First-principles data

The v_Pt^× defect (5-fold site) in CaPt2ZnSi (P4/nmm) (30-atom supercell, referenced to the pure elements) was studied in r2SCAN+SOC, where its formation energy equals 2.4 eV.

Within HSE06, a neutral O interstitial in KIBr6 (P-1) (24-atom cell, from the pure elements) (remark: doubtful: it includes the strain energy of another functional's geometry) is found to have a formation energy of 0.8 eV.

Within PET-MAD-S 1.6 (machine-learned potential), Ti3B3N (Cmcm) is found to have a cell volume per atom of 9 Å³ per atom.

The Zr_Bi^× defect in Zr6FeBi2 (P31m) (27-atom supercell, referenced to the pure elements) was studied in r2SCAN, where its formation energy equals 2.1 eV.

A nanosheet of Zr3VS8 (R-3m) (1 monolayer) was studied in PBEsol+SOC, where its net magnetization equals 0.1 μB/atom.

Within r2SCAN, a neutral Al-on-Ti antisite (next to 2 Al, 4 Au and 6 Ti) in Ti5Au2Al (I4/mmm) (32-atom cell, from the pure elements) is found to have a formation energy of 0.0 eV.

FeGa (R-3m) was studied in PBEsol, where its density of states within about 0.4 eV of the Fermi energy equals 0.748 states/eV per atom, its degree of spin polarisation around E_F equals -30.56 % and its largest local spin magnetic moment μ_spin equals 2.068 Bohr magnetons.

Within r2SCAN+SOC, the (1 0 0) facet of Ca3Ir4Sn4 (I-43m) (8.0 Å slab) is found to have a WF of 4.4 eV.

The Fe_Al defect in Ti2AlC MAX phase (P63/mmc) (on 1 of 8 sublattice sites) was studied in mBEEF, where its density of states within about 0.4 eV of the Fermi energy equals 0.506 states/eV per atom, its degree of spin polarisation around E_F equals -5.44 %, its net spin magnetic moment per cell equals 2.468 Bohr magnetons and its largest local spin magnetic moment μ_spin equals 2.895 Bohr magnetons.

Within PBEsol+DMFT, Si substituting for Ga (site 1 of 3) in MnGa (R-3m) (1 in 13) is found to have a largest long-lived d-shell local moment in the paramagnetic state of 2.688 Bohr magnetons and a max. d-shell μ_inst of 3.088 Bohr magnetons.

Within HSE06, Rb4Au2O (C2/m) is found to have a computed minimum direct band gap of 1.691 eV.

Within r2SCAN, the (1 0 0) facet of Pd8GaTe2 (P-1) (8.1 Å slab) (remark: doubtful: the cells may differ in a second way, such as a distortion that only some of them made, so their differences needn't come from the stated change) is found to have a WF of 4.8 eV.

The Te_W defect in Ba2WO5 (Pnma) (on 1 of 4 sublattice sites) was studied in HSE06, where its unit-cell parameter a equals 7.455 Å, its cell parameter along the b axis equals 5.742 Å, its c lattice constant equals 11.52 Å, its average distance from the impurity site to the 6 nearest atoms equals 1.934 Å and its volume change per atom equals 0.415 %.

Within HSE06, the (0 1 0) facet of V2Mo13 (P-1) (12.7 Å slab) is found to have a computed band gap of 0.0 eV.

CuAgHgSiSe2Te2 (Aem2) was studied in PBEsol, where its formation energy per atom equals -0.1 eV atom⁻¹.

Within MACE-MPA-0+D3(BJ) (machine-learned potential), the Pt_As defect in cadmium diarsenide (I4122) (on 1 of 16 sublattice sites) is found to have a substitution energy E_sub of 0.9 eV.

The (0 1 0) facet of Fe2Zr3Si4 (C2/m) (3.9 Å slab) was studied in PBEsol, where its specific surface energy equals 2.3 J m⁻².

Within HSE06@PBE, the (010) surface of Al2PN (Cm) (5.2 Å film) is found to have a computed band gap of 2.7 eV.

Within HSE06, the Ta_Co defect in cubic Laves phase TiCo2 (on 1 of 16 sublattice sites) is found to have a density of states within about 0.4 eV of the Fermi energy of 0.836 states/eV per atom.

The Sc_Au^× defect (8-fold site) in Sc5RhAu4 (P4/mmm) (simulation box of 40 atoms) was studied in r2SCAN+SOC, where its density of states within about 0.4 eV of the Fermi energy equals 0.713 states/eV per atom.

Within mTASK, Ge substituting for Sb in Sc2AsSb (R-3m) (1 in 7) is found to have a density of states within about 0.4 eV of the Fermi energy of 0.139 states/eV per atom.

Within LDA, the (10-10) facet of Co3Ni3Cu (P63/m) (11.3 Å slab) is found to have a net magnetization of 1.0 μB/atom.

The Sb_Ti defect in 1T-titanium(IV) sulfide (on 1 of 9 sublattice sites) was studied in optB88-vdW (remark: doubtful: it includes the strain energy of another functional's geometry), where its substitution energy E_sub equals 4.6 eV.

Within HSE12+SOC, the (1 1 0) facet of Ti2TaGe (P4/mmm) (7.0 Å slab) is found to have a computed band gap of 0.0 eV.

Within r2SCAN, the (0 0 1) facet of K2NiCl4 (I4/mmm) (15.0 Å slab) is found to have a largest local spin magnetic moment μ_spin of 1.667 Bohr magnetons.

Within r2SCAN, a neutral N interstitial in Zr5Sb3P (P63/mcm) (36-atom cell, from the pure elements) is found to have a formation energy of 0.5 eV.

Within PBEsol+DMFT, CrIrAl2 (Fm-3m) is found to have a largest long-lived d-shell local moment in the paramagnetic state of 2.911 Bohr magnetons and a max. d-shell μ_inst of 3.237 Bohr magnetons.

The O_F defect (site 3 of 4) in NaVF4 (P21/c) (on 1 of 32 sublattice sites) was studied in HSE06 (remark: doubtful: it includes the strain energy of another functional's geometry), where its substitution energy E_sub equals 1.8 eV.

Within r2SCAN, the (1 1 0) facet of Ta3Pt4 (I4/mmm) (7.1 Å slab) is found to have a density of states within about 0.2 eV of the Fermi energy of 0.574 states/eV per atom.

Au6Sn2Bi3Sb (Amm2) was studied in r2SCAN, where its mean Bi–neighbor distance (6 nearest neighbors) equals 2.920 Å.

Within WC, HfZrO (P3m1) is found to have a density of states within about 0.2 eV of the Fermi energy of 0.272 states/eV per atom and an average band velocity magnitude at E_F of 5.709 10⁵ m/s.

Within r2SCAN+SOC, the La_Au^× defect in Ca3LaAu4 (Im-3m) (simulation box of 32 atoms) is found to have a density of states within about 0.4 eV of the Fermi energy of 0.620 states/eV per atom.